{"formula": "ordered SnTe0.5Se0.5", "sg": "P4/mmm, tetragonal", "xc": "LAK", "remark": "doubtful: it includes the strain energy of another functional's geometry", "energy relative to the composition-weighted average of SnTe and SnSe in their Fm-3m forms [meV atom⁻¹]": 28.13}